First-principles data

Within r2SCAN, Co$_4$Ga$_3$Ge (R3) is found to have a root mean square Fermi velocity of 1.73 10⁵ m/s, a plasma frequency along the a axis of 2.31 eV, an unscreened plasma frequency along b of 2.31 eV and an unscreened plasma frequency along c of 2.33 eV.
The (001) facet of B19 MoRh was studied in r2SCAN, where its ΔE_H* (r2SCAN) equals -0.74 eV, its ΔE_S* (r2SCAN) equals -2.795 eV and its hydrogen adsorption energy minus sulfur adsorption energy with the r2SCAN meta-GGA functional equals 2.05 eV.
Within r2SCAN, BaCu$_6$P$_2$ (P4/mmm) is found to have a magnetic moment of 0.00 μ_B/atom.
Ag$_3$TeSe$_4$ (Cmmm) was studied in r2SCAN+rVV10, harmonic, where its lowest optical phonon frequency ω$_{opt}$(Γ) in r2SCAN (< 0 if imaginary) equals 28 cm⁻¹, its highest zone-centre mode frequency from r²SCAN, neglecting LO–TO splitting equals 172 cm⁻¹, its lowest r2SCAN vibrational frequency among modes that double the unit cell (negative for an imaginary mode) equals -63 cm⁻¹, its largest imaginary phonon frequency (r2SCAN, given as negative, 0 if none) equals -63 cm⁻¹ and its maximum phonon wavenumber at the r2SCAN level equals 174 cm⁻¹.
Within r2SCAN, Mn$_5$Al$_8$ (I-43m) is found to have a bulk modulus B$_0$ of 105 GPa.
Within PBEsol, B27 titanium monosilicide is found to have a formation energy per atom of -0.85 eV per atom. As measured, TiSi (Pnma) has a formation enthalpy of -39.2 kcal/mol (orthorhombic).
Within r2SCAN, Sc$_2$Zr$_4$N$_3$ (P4$_2$/mnm) is found to have a bulk modulus B$_0$ of 164 GPa.
Within r2SCAN+rVV10, the (201) facet of CoGa$_{15}$Bi$_8$P$_8$ (C2) is found to have a surface formation energy of 0.74 J m⁻².
Within r2SCAN, the (321) facet of Zr$_4$CoCu (I422) is found to have a surface formation energy of 1.87 J m⁻².
Within r2SCAN, Cr$_3$GaN (P-4m2) is found to have a modulus of rigidity (G) of 68 GPa and an elastic modulus of 173 GPa.
Within r2SCAN, the (0001) facet of Zn$_{35}$MoO$_{36}$ (P3m1) is found to have a surface formation energy of 1.11 J m⁻².
TcCo$_5$Ga$_4$ (P4/mmm) was studied in r2SCAN, where its modulus of rigidity (G) equals 92 GPa and its elastic modulus equals 237 GPa.